formula, symmetry, functional, Ga 4s orbital occupancy per atom, "gallium 4s band centre (filled states only, Fermi level at zero) [eV]", Ga 4p orbital occupancy per atom, "gallium 4p band centre (filled states only, Fermi level at zero) [eV]"
GaZn2La3, "P4/mmm, #123", r2SCAN, 1.2, -5.89, 1.9, -1.42